[a mean-field microkinetic model on optB88-vdW//rev-vdW-DF2 (worse than guessing on published processes)] thermal ALD of ScSi on Sc/Si-terminated ScSi(010) (axes c < a < b) from ScCp3, then Si2H6, doses: 10 Pa for 2 s then 100 Pa for 10 s, with 5 s purges (remark: this model missed its lab check; the model has no silicide that is richer in Si; the precursor already loosens a ligand as it lands; the model has no sink for the precursor's carbon, so any that stays limits growth; no growth of ScSi, with solid SiC favoured; that may be false, as this functional puts deposition too far uphill): net number of Sc atoms deposited per unit area per cycle at 200 °C = 0.00 atoms/nm², net number of Sc atoms deposited per unit area per cycle at 300 °C = 0.00 atoms/nm², net number of Sc atoms deposited per unit area per cycle at 400 °C = 0.00 atoms/nm²
[r²SCAN+rVV10 on rev-vdW-DF2 geometries] bare Ni(111), ordered monolayer of the phosphonic acid C7H9O3P (R-PO(OH)2 → RPO3H* + ½ H2, R = benzyl), 3.21 molecules per nm², 1 per cell (remark: not checked against measurements; uncertain by about 0.2 μB): adsorption-induced change in the spin magnetic moment of the ferromagnetic slab = 0.3 μB per molecule